Calculated properties

RPBE gives MgCa₂Si₂O₇ (space group P4̄2₁m, #113) a formation energy from the elements of -2.81 eV/atom. In the lab, it shows a formation enthalpy of -3.336 eV/atom (akermanite, 298 K).